DFT results

compound, symmetry, theory, result
Ba2NiIrO6, P3m1, r2SCAN+U, theoretical density 7.72 g cm⁻³; energy above the convex hull of competing phases 30 meV per atom; DOS(E_F) 0.14 per eV per atom
Ba2Sr4AlSiO9F, I-4, r²SCAN, theoretical density 5.24 g cm⁻³; energy above the convex hull of competing phases -1 meV per atom; cohesion energy 5.85 eV/atom